* ZrSi2 (space group Cmcm, No. 63), one Ar atom captured by the Zr monovacancy, Ar coordinated by 10 Si: r2SCAN meta-GGA partial charge on argon from Bader analysis -0.24 e, V_Bader(Ar) 15.7 Å3